orthorhombic antipolar ZrO2 (space group No. 61, Pbca) containing gallium on 6.25% and niobium on 6.25% of its cation sites (relaxed lattice parameters and positions (zero stress), one Zr28Ga2Nb2O64 SQS, no configurational averaging) was studied in GGA-PBEsol (remark: not checked against measurements), where its energy relative to the polar Pca21 phase equals 5.3 meV per formula unit.